Simulation summary

Task: estimate the DFT-r2SCAN result for InGaO3 in R-3.
Answer: E_form -1.93 eV per atom

Q: What does r2SCAN+U give for a randomly mixed alloy of LuV0.25Ni0.75O3 in Pnma?
A: The E_form is -2.75 eV per atom.

Task: estimate the r2SCAN+rVV10 result for MgHg4Te5 in I-4m2.
Answer: E_form -0.33 eV per atom

Q: What does DFT-r2SCAN give for SrWON2 in P1?
A: The E_form is -1.60 eV per atom.

Q: What does DFT-r2SCAN give for GeV2O6 in P-1?
A: The E_form is -2.29 eV per atom.

Q: What does r2SCAN+rVV10 give for AgIn3P2Se2 in P-4m2?
A: The E_form is -0.42 eV per atom.

Task: estimate the r2SCAN+rVV10 result for EuO(NO3) in Aem2.
Answer: E_form -1.60 eV per atom

Task: estimate the DFT-r2SCAN result for YBi15O24 in Pm.
Answer: E_form -1.42 eV per atom

Task: estimate the r2SCAN+U result for a random alloy of CaNi0.75Fe0.25Si2O6 in C2/c.
Answer: E_form -2.89 eV per atom

Task: estimate the DFT-r2SCAN result for alpha-silver gallate in R-3m.
Answer: E_form -1.42 eV per atom

Q: What does r2SCAN+rVV10 give for Cd(SH)Br in P6_3mc?
A: The E_form is -0.64 eV per atom.

Task: estimate the DFT-r2SCAN result for a randomly mixed alloy of FeCo0.233Si0.767 in Pm-3m.
Answer: E_form -0.15 eV per atom

Task: estimate the DFT-r2SCAN result for CuNbO3 in P21/c.
Answer: E_form -2.10 eV per atom

Q: What does DFT-r2SCAN give for a randomly mixed alloy of AlPAs (89.2% As) in F-43m?
A: The E_form is -0.64 eV per atom.

Task: estimate the DFT-r2SCAN result for a random alloy of Cu2ZnSi0.75Ge0.25S4 in Pmn21.
Answer: E_form -0.65 eV per atom

Task: estimate the DFT-r2SCAN result for a random alloy of LaYBiO2 in I4/mmm.
Answer: E_form -2.93 eV per atom

Q: What does r2SCAN+U give for a randomly mixed alloy of (Ni0.375Mg0.625)2GeO4 in Fd-3m?
A: The E_form is -2.26 eV per atom.

Q: What does DFT-r2SCAN give for a randomly mixed alloy of Mg0.125Zn0.875SiP2 in I-42d?
A: The E_form is -0.41 eV per atom.

Q: What does DFT-r2SCAN give for a randomly mixed alloy of TiNi0.5Cu0.5Si in Pnma?
A: The E_form is -0.71 eV per atom.

Task: estimate the r2SCAN+U result for a randomly mixed alloy of (V0.75Rh0.25)2O3 in C2/c.
Answer: E_form -2.13 eV per atom

Q: What does DFT-r2SCAN give for a random alloy of BaIr0.75Rh0.25In2 in Cmcm?
A: The E_form is -0.53 eV per atom.

Task: estimate the r2SCAN+U result for CaFeF5 in P2_1/c.
Answer: E_form -3.32 eV per atom

Task: estimate the r2SCAN+rVV10 result for a randomly mixed alloy of Hg0.933V0.067Se in F-43m.
Answer: E_form -0.26 eV per atom

Q: What does r2SCAN+U give for a randomly mixed alloy of Sr3V1.25Ti0.75O7 in I4/mmm?
A: The E_form is -3.15 eV per atom.

Task: estimate the DFT-r2SCAN result for KPa(AsO4)2 in P-3m1.
Answer: E_form -2.19 eV per atom

Task: estimate the DFT-r2SCAN result for a randomly mixed alloy of Ag3As0.25P0.75O4 in P-43n (remark: The cell didn't keep the structure that is given, since the atoms of one kind of site moved 0.28 Å together, so its values are those of a distorted form).
Answer: E_form -1.10 eV per atom

Q: What does r2SCAN+rVV10 give for PuSnBr6 in C2/m?
A: The E_form is -1.27 eV per atom.

Task: estimate the DFT-r2SCAN result for a randomly mixed alloy of Hf1.25Ti3.75Si4 in P4_12_12.
Answer: E_form -0.81 eV per atom

Task: estimate the DFT-r2SCAN result for skutterudite iridium triarsenide.
Answer: E_form -0.49 eV per atom

Task: estimate the DFT-r2SCAN result for a random alloy of Bi2O2Te0.75Se0.25 in I4/mmm.
Answer: E_form -0.97 eV per atom

Task: estimate the r2SCAN+rVV10 result for Ba2Ni2Ga in R-3m.
Answer: E_form -0.24 eV per atom

Q: What does r2SCAN+rVV10 give for GeAt2 in P-3m1?
A: The E_form is -0.17 eV per atom.